First-principles data

SiO2(101) (α-cristobalite, 4.9 single silanols/nm²), reaction Ge-O-H* + ZnEt2 → Ge-O-ZnEt* + C2H6 (next cycle's ligand exchange; following O-H* + GeCl4 → O-GeCl3* + HCl and then O-GeCl3* + H2O → O-GeCl2(OH)* + HCl and then O-GeCl2(OH)* + H2O → O-GeCl(OH)2* + HCl and then O-GeCl(OH)2* + H2O → O-Ge(OH)3* + HCl; the grafted Ge is bonded to one O of the surface), 1.63 nm² cell | HSE06-D3(BJ)//r2SCAN+rVV10 with a CCSD(T) cluster correction (remark: r2SCAN+rVV10 missed its lab check on barriers) | intrinsic activation energy (adsorbed state to transition state): 0.82 eV | transition-state energy relative to the separated reactants: 0.03 eV | overall energy barrier including desorption (largest rise from any state to a subsequent one): 0.82 eV